DFT results

[HSE06, on the structure from r2SCAN+U, of the electrons alone, at long wavelengths] Cr4Ti5GeO18 (P1): birefringence Δn = 0.147, index of refraction (n) = 2.292
[r2SCAN+rVV10] Ge2Te3 (No. 166): cell volume per atom = 28 Å3/atom
[r²SCAN] N3Nb3O (No. 217): calculated bandgap = 0.0 eV
[r²SCAN] BaMgPt2O6 (Pnma), (001) surface: surface energy = 0.9 J/m²
[r²SCAN] CdSiAs2 (cadmium silicon arsenide) (No. 33): cell volume per atom = 24 Å3/atom
[r2SCAN+U] CoKMn2O6 (No. 2): K0 = 120 GPa
[r2SCAN, with independent particles] Co3NiO7 (No. 2), gap: HSE06, wavelength: 365, period: 100, width: 30, height: 150: optical constant n of the film at a wavelength of 365 nm = 2.58, film k at 365 nm = 1.93
[Boltzmann equation in PET-MAD, on a structure that the potential relaxed and DFT didn't] AsGeNb2RhRu (No. 160), temperature: 300, grain: 20: average κL at room temperature (MLIP, BTE) = 27.56 W/m-K, largest principal value of the lattice thermal conductivity tensor at room temperature (machine learning interatomic potential, phonon BTE) = 28.71 W/m-K, MLIP-BTE phonon thermal conductivity at room temperature, minimised over all directions = 25.26 W/m-K, κL anisotropy (max/min) at room temperature from the phonon BTE with an ML potential = 1.14, mean phonon thermal conductivity κph at room temperature for isotopically pure material (Boltzmann transport, machine-learned force field) = 29.00 W/m-K, average phonon linewidth-to-frequency ratio at room temperature from the Boltzmann transport equation with a machine-learned interatomic potential = 0.26 %
[r²SCAN] Re2Ta2V (No. 123), (111) slab: surface energy = 3.4 J/m²
[GW (G₀W₀@r2SCAN)] KS2Sc (No. 166): calculated bandgap = 3.5 eV
[a fit to the RPA's screening (on r2SCAN's bands)] Mg3P2 (Pn-3m): range-separation parameter of the model dielectric function = 1.15 Å⁻¹
[r²SCAN] CHfZr (No. 166): root-mean-square band velocity at EF = 3.22 10⁵ m/s, ωp (E ∥ a) = 3.15 eV, b-axis plasma frequency = 3.15 eV, intraband plasma frequency for c-axis polarisation = 1.30 eV, ωp,mid/ωp,min = 2.4
[r²SCAN] MoO3 (molybdenum(VI) oxide) (No. 40), (010) slab: depth of the valence band maximum below the vacuum level in semilocal DFT = 8.76 eV, electron affinity χ from a semilocal functional = 6.94 eV [expt.: MoO3 (Pnma): ionisation energy 9.5 eV, electron affinity 6.4 eV]
[r²SCAN] B4C31Si28 (No. 215): ion-clamped dielectric constant = 6.51, frequency of the lowest-lying optic mode at the zone centre = 267 cm-1, highest zone-centre phonon wavenumber with the longitudinal-optical (LO) correction = 1046 cm-1, mean wavenumber of the polar vibrational modes = 793 cm-1
[r2SCAN+rVV10] CsScSe2 (No. 166): crystallographic density Dx = 4.85 g/cc, energy above the lowest-energy combination of other phases = -28 meV atom⁻¹, E_coh = 4.46 eV atom⁻¹
[r²SCAN] Ho2O5PtSr (No. 127): ΔHf = -3.0 eV atom⁻¹
[r2SCAN+rVV10] Cs2MgTe2 (No. 72): elastic shear modulus = 5 GPa, modulus of elasticity in tension = 13 GPa
[AMSET without the carriers' screening of phonons (r2SCAN's bands fitted to HSE06's, with spin-orbit coupling)] Bi3LaSr3 (No. 5): n-type carrier mobility at 600 K computed with AMSET = 4 cm²/Vs, peak n-type thermoelectric power factor S²σ at 600 K from AMSET = 7.2 μW/(cm K²), Seebeck coefficient calculated with AMSET at 600 K and an electron concentration of 10¹⁹ cm⁻³ = -134 μV/K, peak n-type ZT at 600 K with an assumed lattice thermal conductivity = 0.38, AMSET-calculated n-type mobility at 600 K along the axis with the second-highest mobility = 2 cm²/Vs, 1/τ_POP (electrons, pure crystal, 600 K) = 287.6 per ps
[r²SCAN] Be7SiN6 (P42/nnm): r2SCAN electronic dielectric constant = 4.47
[HSE06] Cs16HgZn4P8 (R-3m): calculated bandgap = 1.6 eV
[r²SCAN] Cu4Sn2Sr (No. 140), (100) slab: surface energy = 0.9 J/m²
[r²SCAN] Be15LiPd2 (No. 166), (01-12) slab: surface energy = 2.2 J/m²
[r²SCAN] F3MgO3SnV (No. 14) (remark: the magnetic order is undecided): maximum atomic magnetic moment μ_max = 1.47 μ_B, magnetic polarization J = 0.23 T, energy change from FM to the most stable non-FM ordering = 0.0 meV per magnetic atom
[r²SCAN] In3Ti (No. 139): crystallographic density Dx = 7.75 g/cc, energy above the lowest-energy combination of other phases = 91 meV atom⁻¹, E_coh = 3.10 eV atom⁻¹, density of states at the Fermi level = 0.45 per eV per atom
[Boltzmann equation in r2SCAN] Al3Cs3OSSe4 (No. 14): relative coherence contribution to the lattice thermal conductivity at room temperature (BTE, r2SCAN) = 60.00 %, ratio of maximum to minimum directional lattice thermal conductivity at room temperature from the Boltzmann transport equation with the r2SCAN functional = 2.87, κ_lat along the lowest-conductivity axis (T = 300 K, BTE, r²SCAN) = 0.20 W/m-K, average phonon broadening relative to mode frequency at room temperature from the BTE with the r2SCAN functional = 6.80 %, r2SCAN direction-averaged lattice thermal conductivity κL at room temperature = 0.38 W/m-K
[r2SCAN with independent particles and HSE06's gap, at long wavelengths] Pb2ScNbO6 (R3): long-wavelength birefringence in the independent-particle approximation = 0.039, long-wavelength refractive index (IPA) = 2.37
[strained cells' stresses (r2SCAN)] Au3BiLa3Sb3 (No. 161), temperature: 900, bands: hse06, carriers: holes, doping: 19: longitudinal elastic constant supplied to AMSET = 128 GPa
[r2SCAN+DMFT at 600 K with a fixed double counting, paramagnetic, with an assumed rate for phonons] antiperovskite manganese copper nitride, double counting: fixed, bands: r2scan, kelvin: 600: dc resistivity ρ at T = 600 K (DMFT) = 222 μΩ·cm, DMFT thermopower in the paramagnetic state at 600 K = -1 μV/K
[r²SCAN] KTe2Y (No. 166): smallest principal effective mass of holes = 0.40 m₀, hole effective mass in the heaviest direction = 2.63 m₀, DOS effective mass md* for holes = 1.10 m₀, energy separation between the highest and second-highest valence bands at the VBM k-point = 0.00 eV, minimum splitting between the top two valence bands near the VBM = 0.00 eV, depth of the highest opposite-spin valence state below the valence band maximum = 0.00 eV
[r²SCAN] GeO6Tc2 (No. 162): crystallographic density Dx = 6.80 g/cc, energy above the lowest-energy combination of other phases = 56 meV atom⁻¹, E_coh = 5.38 eV atom⁻¹
[r2SCAN+rVV10] ReS4TcTl2 (No. 1): calculated Eg^dir = 0.88 eV
[r²SCAN] S4Sc5Si (No. 87), (310) slab: vacuum work function = 3.1 eV